Crystal, Space group, Functional, Unit-cell edge length a [Å], b lattice parameter [Å], c-axis lattice parameter [Å], Lattice parameter β [°]
SrGa2O4, P21/c, r2SCAN+D3, 8.340, 8.955, 10.661, 93.96